Simulation summary

α-alumina in R-3c, H–O defect pair (H_i–O_i), charge +1 | r²SCAN | Bader charge on a single O atom at 2.4 Å from the defect centre -1.67 e | Bader charge on a single Al atom at 2.5 Å from the defect centre 2.50 e | Bader charge on a single O atom at 2.7 Å from the defect centre -1.66 e | Bader charge on a single O atom at 2.8 Å from the defect centre -1.67 e | Bader charge on a single Al atom at 2.8 Å from the defect centre 2.51 e | Bader charge on a single O atom at 3.0 Å from the defect centre -1.67 e
bixbyite indium oxide, H interstitial defect (H_i), charge +1 | r²SCAN | mean Bader charge on 2 O atoms at 3.8 Å from the defect centre -1.28 e
Al3Ni2 in P-3m1, bound O–vacancy pair, with the vacancy on the Al site,, the lowest of the inequivalent Al sites, O next to 3 Al, one Ni atom moved from its own site to a site of Al | r²SCAN | Bader charge on O -1.77 e | O Bader volume 14.7 Å^3
an extra O atom in amorphous W2C, in one cell, at the most stable site, with nearby atoms W 2.07, W 2.08, W 2.12, W 2.14, W 2.19 Å away | r²SCAN (remark: a learned potential made the glass) | Bader charge on O -1.28 e | approx. partial volume V_O 8.0 Å^3 | maximum host-atom displacement (W atom) 0.38 Å
bare (100)-oriented silicon surface with asymmetric dimers in a primitive (2×2) pattern, O atom (bonded to H and O, and to Si of the surface) of intact adsorbed H2O2, coverage 0.85 per nm² | r2SCAN on r2SCAN+rVV10 geometries (remark: at best metastable, as a reacted form is lower; less sure, as electrons probably drifted into a level that the hole pulls down) | atoms-in-molecules (AIM) charge on O with the core vacancy present and its charge counted -0.67 e | increase in the adsorbate's Bader electron population with the core hole (an overestimate of the charge transfer) 0.62
fluorinated monoclinic HfO2(001) with 7.6 × 10¹⁴ bridging F atoms/cm², surface O atom (bonded to 3 Hf; 1.7 Å below the surface's top heavy atom; one of 4 alike) | r2SCAN on r2SCAN+rVV10 geometries (remark: one of several forms of this termination; the surface is metastable, as it has a lower form) | initial-state Bader charge of O (no core hole) -1.31 e | atoms-in-molecules (AIM) charge on O with the core vacancy present and its charge counted -0.79 e
clean TiN(100) slab, O atom (bonded to C, and to Ti of the surface) of intact adsorbed EtCOOH, coverage 0.86 per nm² | r2SCAN on r2SCAN+rVV10 geometries (remark: at best metastable, as a reacted form is lower) | initial-state Bader charge of O (no core hole) -1.25 e | atoms-in-molecules (AIM) charge on O with the core vacancy present and its charge counted -0.77 e | increase in the adsorbate's Bader electron population with the core hole (an overestimate of the charge transfer) 0.76
(0001) surface of β-Si3N4 with NH2 and NH coverages of 6.0 and 6.0 nm⁻², O atom (in CO; bonded to C; accepting an H bond from N) of reacted CO (turned into CH2NO (with NH2 from the slab, on Si)), coverage 0.67 per nm² | r2SCAN on r2SCAN+rVV10 geometries (remark: other products may be lower; less sure, as electrons probably drifted into a level that the hole pulls down) | atoms-in-molecules (AIM) charge on O with the core vacancy present and its charge counted -0.70 e | increase in the adsorbate's Bader electron population with the core hole (an overestimate of the charge transfer) 0.47